DFT results

r2SCAN+U predicts that URb2Br2Cl4 (space group C2/m) has an effective valence band density of states (300 K) of 5.2e+20 cm^-3, an energy offset ΔE to the next same-spin valence band of 0.02 eV and a magnitude of the VBM offset between spin channels of 1.27 eV.
r2SCAN+U gives CoMnCr2O6 (cobalt manganese chromium oxide) (space group R3) an effective valence band density of states (300 K) of 6.6e+20 cm^-3, an energy offset ΔE to the next same-spin valence band of 0.02 eV and a magnitude of the VBM offset between spin channels of 0.67 eV.
DFT (r2SCAN) gives Cs5AmO6 (cesium americium oxide) (space group C2/m) an effective valence band density of states (300 K) of 4.2e+20 cm^-3, an energy offset ΔE to the next same-spin valence band of 0.85 eV and a magnitude of the VBM offset between spin channels of 0.93 eV.
r2SCAN+U predicts that LuVF6 (space group C2/m) has an effective valence band density of states (300 K) of 9.2e+20 cm^-3, an energy offset ΔE to the next same-spin valence band of 0.00 eV and a magnitude of the VBM offset between spin channels of 2.67 eV.